crystal & case & theory & remark & Pd 3d5/2 BE (vs. E$_F$, one-point calibration to experiment) [eV] & Pd 3d5/2 BE shift from the substrate signal [eV] \\
\hline
bare (111)-oriented palladium surface & surface Pd atom (bonded to 9 Pd, and to O of the adsorbate; level with the adsorbate-free surface's top heavy atom) beside intact adsorbed Mo(CO)6, surface coverage 0.95 nm⁻² & RPBE ΔSCF on r2SCAN+rVV10 geometries & its lab check passed, but had no case like this; at best metastable, as a reacted form is lower & 334.92 & -0.16 \\